Computed values

HSE06 gives V_Ga in Al1 Ga2 Sb3 in #119 a (3-/2-) thermodynamic transition level above the valence band edge of 0.79 eV and a (3-/2-) thermodynamic transition level below the conduction band edge of 0.39 eV.
r2SCAN+rVV10 with HSE06 band edges predicts that the cubic PbSe(110)/orthorhombic SrTa2O6(001) heterojunction (remark: this method missed its lab check) has an Ec(PbSe) - Ec(SrTa2O6) of -1.18 eV.
r2SCAN+U shifted to the HSE06 gap predicts that Na2TlCrF8 in Cmmm has an absorption threshold for vertical transitions at α = 10 μm⁻¹ of 4.87 eV.
r2SCAN with HSE06 band edges gives a vanadium-for-Ga substitution in ordered In0.75Ga0.25N in #8 (reservoirs: phases into which the host would decompose) (remark: further charges may be stable; Its formation energy is below zero at every Fermi level, so either the crystal takes up this defect in bulk, or a competing phase that would limit it isn't listed) a formation energy ΔEf with the Fermi level at the center of the bandgap of -1.09 eV.
HSE06+SOC gives electrons in Ba4Bi2O in I4mm a (S²σ/τ)_max at T = 900 K subject to abs(S) ≥ 100 μV/K of 16 ×10¹⁰ W/(m K² s).
HSE06 predicts that Cl_S in bismuthinite (bismuth sulfide) (multiplicity 4, Wyckoff letter c, fractional position 0.21, 0.25, 0.31) (remark: further charges may be stable) has a (-/+) thermodynamic transition level above the valence band edge of 1.94 eV and a (-/+) thermodynamic transition level below the conduction band edge of 0.04 eV.
r2SCAN+rVV10 gives Ba2 Li1 Pt1 in #160 a calculated band-gap energy of 0.0 eV.
HSE06 predicts that V_Tb in F1 S1 Tb1 in #129 (remark: 4f levels left out) has a (3-/-) thermodynamic transition level above the valence band edge of 1.16 eV and a (3-/-) thermodynamic transition level below the conduction band edge of 1.01 eV.
r2SCAN gives glassy Zr-Ta-Cu (25 at.% Ta and 14 at.% Cu, balance Zr) (remark: a learned potential made the glass) an elastic modulus of 65.464 GPa.
r2SCAN predicts that Ir1 Zn2 Zr3 in #164 has a zz component of the Ir electric-field-gradient tensor in its principal axis system of 2.95 ×10²¹ V/m², an EFG asymmetry parameter η at the Ir site of 0.00, an absolute value of the nuclear quadrupole coupling constant of iridium of 58.1 MHz and a highest-frequency Ir NQR line of 29.1 MHz.
GW (G0W0@r2SCAN) predicts that C2 La2 N4 O1 in #15 has a calculated band-gap energy of 5.2 eV.
r2SCAN gives Ga2 Ir2 Na1 in #127 a zz component of the Ir electric-field-gradient tensor in its principal axis system of -37.0 ×10²¹ V/m² and an EFG asymmetry parameter η at the Ir site of 0.46.
r2SCAN gives the 193Ir Mössbauer effect in Al3 Ir2 La1 in #63 a QS(Ir) of -4.11 mm/s, a zz component of the Ir electric-field-gradient tensor in its principal axis system of -26.5 ×10²¹ V/m² and an EFG asymmetry parameter η at the Ir site of 0.18.
HSE06+SOC predicts that La4 O4 Se4 Ti1 in #12 has a number density of carriers of each sign without doping at 600 K of 3.4e+14 cm^-3.
HSE06+SOC predicts that Ba3 P3 Sn1 in #14 has a Seebeck coefficient α (undoped, direction of maximum σ, T = 600 K) of 510 uV/K, a Seebeck coefficient α without doping (second most conductive axis, T = 600 K) of 539 uV/K and a S (undoped, third-best conducting axis, 600 K) of -469 uV/K.
r2SCAN+SOC predicts that Ba1 S2 Sn1 in #14 has an intrinsic conductivity normalised by the scattering time τ along the axis of highest σ at 900 K of 3.6e-05 ×10¹⁸ per Ω m s, an undoped σ/τ along the second-best conducting axis at 900 K of 2.1e-05 ×10¹⁸ per Ω m s and an intrinsic conductivity per relaxation time σ/τ at 900 K along the least conductive axis of 1.8e-05 ×10¹⁸ per Ω m s.
r2SCAN shifted to the HSE06 gap gives Br1 Ca1 O2 in #12 an α_dir(589 nm) of 25 per μm.
G0W0@PBE gives sulvanite copper niobium sulfide (r2SCAN-optimized structure) a calculated band-gap energy of 2.8 eV.
r2SCAN+rVV10 predicts that Cs9InO4 in I4/mcm has an absolute value of the nuclear quadrupole coupling constant of oxygen of 3.64 MHz and a highest-frequency O NQR line of 1.09 MHz.
HSE06+SOC gives La1 S6 Sc3 in #11 an undoped Seebeck coefficient at 900 K of 2 uV/K.
r2SCAN+rVV10 predicts that La6NiOs2Br3 in C2/m has an absolute value of the nuclear quadrupole coupling constant of osmium of 338 MHz and a highest-frequency Os NQR line of 169 MHz.
r2SCAN+SOC predicts that Ba3SnO in Imma (remark: The undoped crystal's own electrons and holes change the coefficient by 10 μV/K or more up to 10¹⁹ per cm³ at 300 K, up to 10²⁰ at 600 K and up to 10²⁰ at 900 K, and the second set's often at heavier doping and lower temperature too. Those values hang on the gap, and on giving electrons and holes the same relaxation time. r2SCAN can close a real gap) has a thermoelectric power of the undoped crystal parallel to the c axis at room temperature of 1 uV/K.
r2SCAN predicts that Ir1 La1 Ni2 in #166 has an absolute value of the nuclear quadrupole coupling constant of nickel of 2.06 MHz, a highest-frequency Ni NQR line of 1.03 MHz, a zz component of the Ir electric-field-gradient tensor in its principal axis system of 17.1 ×10²¹ V/m², an EFG asymmetry parameter η at the Ir site of 0.00, an absolute value of the nuclear quadrupole coupling constant of iridium of 338 MHz and a highest-frequency Ir NQR line of 169 MHz.
r2SCAN with hybrid band edges gives amorphous Al1O1.09N0.27 on GaN (remark: a learned potential made the glass; this method missed its lab check) a valence-band offset ΔEv (barrier for holes from GaN into Al1O1.09N0.27) of 0.536 eV.
r2SCAN gives bismuth magnesium titanate in #146 a root-mean-square displacement of oxygen along the c axis at 298 K of 0.087 Å and an O RMS displacement ⊥ c at 298 K of 0.090 Å.
r2SCAN with HSE06 band edges predicts that H_i in Ba2 N2 Zn1 in #139 (Δμ at the growth limit of lowest defect ΔHf) has a formation energy ΔEf with the Fermi level at the center of the bandgap of 0.14 eV.
r2SCAN gives Au1 In7 La2 in #99 a zz component of the Au electric-field-gradient tensor in its principal axis system of -0.27 ×10²¹ V/m², an EFG asymmetry parameter η at the Au site of 0.00, an absolute value of the nuclear quadrupole coupling constant of gold of 3.53 MHz and a highest-frequency Au NQR line of 1.77 MHz.
r2SCAN gives Ba3 C3 Co1 N3 in #176 (for T = 300 K) a frequency at which the normalised accumulated lattice thermal conductivity for 100 nm crystallites reaches 90% of 118 1/cm.
r2SCAN+rVV10 predicts that the 197Au Mössbauer effect in CsAuCmTe3 in #63 has a QS(Au) of -0.98 mm/s, a zz component of the Au electric-field-gradient tensor in its principal axis system of -8.78 ×10²¹ V/m² and an EFG asymmetry parameter η at the Au site of 0.59.
r2SCAN+rVV10 predicts that Ca5P3 in I4/mcm has a total magnetic moment per atom of 0.0 μB per atom.
r2SCAN with HSE06 band edges predicts that Mo_V in indium vanadate-V (Δμ at the growth limit of lowest defect ΔHf) (remark: further charges may be stable) has a defect formation energy of the +1 charge state for EF at the valence band edge of -2.48 eV and a defect formation energy of the 0 charge state for EF at the valence band edge of 0.26 eV.
r2SCAN+rVV10 predicts that Rb2PbPaSe4 in P2/m has an unsigned on-site spin magnetic moment (Pa, w/ SOC) of 0.90 μB.